DFT results

Compound	Symmetry	Functional	ΔH_f [eV per atom]
Co3Ni	P6_3/mmc	TPSS	0.0